At the r2SCAN level, the (100) face of monoclinic CuPdTe4 (P2/m, No. 10) shows a surface energy per unit area of 0.2 J m⁻².
At the r2SCAN+rVV10 level, LiSc3O4 (Pm-3m) shows a computed VBM–CBM gap of 0.0 eV.
According to HSE06, orthorhombic MnGe2Se4 (Pnma, No. 62) has a computed smallest direct gap of 1.62 eV and a computed fundamental gap including spin–orbit effects of 1.46 eV.
According to HSE06, cubic Cs2HfBr6 has a computed VBM–CBM gap of 4.5 eV.
At the r2SCAN level, the (100) face of monoclinic SnNbO4 (Cm, No. 8) (remark: perhaps lowered by a distortion) shows a surface energy per unit area of 0.7 J m⁻².
According to HSE06 with spin-orbit coupling where it matters, over all directions, trigonal Ba3P6O6N8 (P-3, No. 147) has an electron effective mass of 1.25 m0.
At the the study of a defect (r2SCAN+rVV10, against HSE06's band edges) level, a substitutional N impurity at the Se site (N_Se) in monoclinic HgCd2Se3 (Cc, No. 9) shows a formation energy of the defect with the Fermi level at mid-gap, under growth conditions that favour it of 3.94 eV and an E_form (lowest-energy defect site, midgap EF, growth conditions favouring the defect) of 3.92 eV.
According to r2SCAN, the (001) surface of Bi3InO6 (Cmc21) has a surface energy per unit area of 0.5 J m⁻².
According to r2SCAN, BaSn3S4 (Pm) has a magnetic moment of 0.0 μB per atom.
At the r2SCAN+rVV10 level, the (100) face of tetragonal LiGaSnSe4 (I-4, No. 82) shows a surface energy per unit area of 0.6 J m⁻².
At the r2SCAN+rVV10 level, MgHgTe2 (P-4m2) shows a ΔEf of -0.6 eV per atom.
At the r2SCAN level, Zr4PbC2 (Cmcm) shows a volume per atom of 18 Å3/atom.